Computed values

## adsorbate-free Co(0001) surface, ordered monolayer of the thiol C11H22S (R-SH → RS* + ½ H2, R = undec-10-enyl), surface density 3.81 molecules per nm², 1 in each cell
optB88-vdW on rev-vdW-DF2 geometries results
remark: not checked against measurements; uncertain by about 0.2 μB
ΔM_spin of the FM slab upon adsorption: -0.5 μB per molecule

## adsorbate-free Ni(111) surface, ordered monolayer of the phosphonic acid C12H27O3P (R-PO(OH)2 → RPO3H* + ½ H2, R = dodecyl), surface density 4.81 molecules per nm², 1 in each cell
r2SCAN+rVV10 on rev-vdW-DF2 geometries results
remark: not checked against measurements; uncertain by about 0.2 μB
ΔM_spin of the FM slab upon adsorption: 0.0 μB per molecule